K2LiAlP2 [Ibam, orthorhombic], (011) facet, P-terminated, with K beneath by DFT (r2SCAN) -> offset of occupied surface levels above the VB edge 0.13 eV, depth of empty surface states below the conduction band minimum 0.28 eV, average surface stress (fxx + fyy)/2 (positive in tension) 0.0 N/m
tetrapotassium diphosphate (K4P2O7) [P6_3/mmc, hexagonal], (10-10) facet, terminated by half a layer of K, with 4 O beneath by DFT (r2SCAN) -> offset of occupied surface levels above the VB edge 0.23 eV, average surface stress (fxx + fyy)/2 (positive in tension) 0.7 N/m
monoclinic scandium oxide fluoride, (11-1) facet, F-terminated, with O beneath by DFT (r2SCAN) -> offset of occupied surface levels above the VB edge 0.11 eV, average surface stress (fxx + fyy)/2 (positive in tension) 2.4 N/m
Y7ScO12 [C2/c, monoclinic], (21-1) facet, terminated by 3 O, with 2 O beneath by DFT (r2SCAN) -> offset of occupied surface levels above the VB edge 0.45 eV, depth of empty surface states below the conduction band minimum 0.36 eV, average surface stress (fxx + fyy)/2 (positive in tension) 0.8 N/m
CuInGeSe4 [I-4, tetragonal], (100) facet, terminated by half a layer of Se, with half a layer of Se and CuInGe beneath by r²SCAN+rVV10 -> offset of occupied surface levels above the VB edge 0.24 eV, average surface stress (fxx + fyy)/2 (positive in tension) -0.1 N/m
Co2V2O5(SeO3)2 [P2_1/m, monoclinic], (10-2) facet, terminated by 2 O (out of V2O2), with O, 2 V (out of V2O2), 4 O, Co2O, Se, O, O2Se, O2Se, O, Se, Co2O, 4 O and V2O2 beneath by r²SCAN+U -> offset of occupied surface levels above the VB edge 0.48 eV, average surface stress (fxx + fyy)/2 (positive in tension) 0.4 N/m
C6H6CuN5 [Pmmn, orthorhombic], (001) facet, N-terminated, with 2 C, 2 N (out of N2H2), 2 H (out of N2H2), Cu, C2H4 and 2 N beneath by r²SCAN+rVV10 -> offset of occupied surface levels above the VB edge 0.62 eV, average surface stress (fxx + fyy)/2 (positive in tension) 0.0 N/m
Sr3In(BO3)3 [R-3], (11-20) surface, ending in SrO over Sr by DFT (r2SCAN) -> offset of occupied surface levels above the VB edge 0.40 eV, average surface stress (fxx + fyy)/2 (positive in tension) 0.4 N/m